Computed values

1. the reaction CNH2* → NH2* + C* on Ru(0001): rev-vdW-DF2 breaking C-N bond distance at the TS 2.13 Å, imaginary frequency of the transition state (magnitude, rigid slab) 367 cm-1, net Bader charge on the adsorbate in the activated complex -0.72 e, ZPE difference between transition state and initial state -0.11 eV
2. amorphous InGaZnO4 with 6.9 OH per nm², reaction O-Zr(NMe2)3* + H2O → O-Zr(NMe2)2(OH)* + HNMe2 (co-reactant's ligand exchange; following O-H* + Zr(NMe2)4 → O-Zr(NMe2)3* + HNMe2; the grafted Zr is bonded to one O and one OH of the surface), 1.16 nm² cell: r2SCAN+rVV10 (remark: not checked against measurements; one patch of a glass that a learned potential made) precursor-state adsorption energy before reaction (negative = bound) -1.08 eV, reaction energy ΔE, separated reactants → separated products -1.04 eV, reaction energy from separated reactants to adsorbed products, before desorption -1.40 eV, desorption energy of the gas-phase product 0.35 eV
3. Al$_3$Sc (space group Pm$\bar{3}$m), Sc$_{\mathrm{i}}$ center, after kicking one aluminum atom out of its site: PBEsol + dilute-defect thermodynamics (remark: not checked against measurements; may not be converged with the cell's size) low-T effective defect formation energy, E$_f$^eff, for the on-stoichiometry crystal 4.54 eV
4. WCl3 (space group R-3): rev-vdW-DF2 (remark: has imaginary modes; open d shells are described poorly without a U) volume per atom 22.8 Å3/atom